First-principles data

According to r²SCAN+rVV10, the (111) surface of As4S6 (Fd-3m) has a surface energy of 0.1 J/m2.
At the r²SCAN+rVV10 level, La₃BiS₂ (P-3m1) shows a magnetic moment of 0.0 μB/atom.